{"formula": "ordered LaTiHf0.5Zr0.5Pt2", "sg": "No. 21", "xc": "DFT-PBEsol", "remark": "without LO-TO splitting", "highest phonon wavenumber at q = 0 (without LO–TO splitting) [cm^-1]": 279}
{"formula": "1T-TiSe2", "xc": "TM", "electronic density of states near the Fermi level (within about 0.2 eV) [states/eV per atom]": 0.274, "Fermi velocity averaged over the Fermi surface [10⁵ m/s]": 3.324}
{"formula": "TlC4O2F2", "sg": "P-1", "case": "+0.75% uniaxial strain along [010]", "xc": "DFT-PBEsol", "strain energy Es [meV per atom]": -0.017, "uniaxial tensile stress (negative in compression) [GPa]": 0.097}
{"formula": "TaMn2In", "sg": "No. 123", "case": "spin polarisation off", "xc": "OFR2", "calculated VBM–CBM gap [eV]": 0.00}
{"formula": "InAsS3Se", "sg": "No. 1", "case": "keeping the InPS3Se lattice", "xc": "DFT (r2SCAN)", "calculated VBM–CBM gap [eV]": 1.77}
{"formula": "ZnNiO2", "sg": "No. 160", "case": "90° spin-spiral state", "xc": "DFT-PBEsol", "net spin moment [Bohr magnetons per atom]": 0.00}
{"formula": "HfV3Co4Si4", "sg": "Pm", "xc": "WC", "electronic density of states near the Fermi level (within about 0.4 eV) [states/eV per atom]": 0.775}
{"formula": "Ti6Al2O", "sg": "No. 225", "xc": "DFT-PBEsol", "volume per atom [A^3/atom]": 14.7}